Calculated properties

Q: What does r²SCAN molecular dynamics give for one impact of a neutral 50 eV Ar atom on Si(100)-(2×1), with one Cl on each dimer atom (incident along the normal, on a line that passes 0.51 Å from Cl 1.9 Å above the top and 0.27 Å from Si at the top, slab at 0 K, depths below the host's highest atom, negative above it) (remark: one trajectory, not a mean)?
A: The gain in potential energy (at 376 fs) is 20.75 eV.

Q: What does r²SCAN molecular dynamics give for one impact of a neutral 4 eV Xe atom on clean Pt(111) surface (45° off normal, 0 K slab, initial line of flight 1.34 and 1.03 Å from two Pt atoms of the top layer, depth z positive into the slab from the outermost host atom) (remark: one trajectory, not a mean)?
A: The gain in potential energy (at 1.3 fs) is -0.06 eV, the gain in potential energy (at 27.2 fs) is -0.10 eV, the gain in potential energy (at 53.6 fs) is -0.13 eV, the gain in potential energy (at 80 fs) is -0.07 eV, the gain in potential energy (at 107 fs) is 0.30 eV and the gain in potential energy (at 136.1 fs) is 1.06 eV.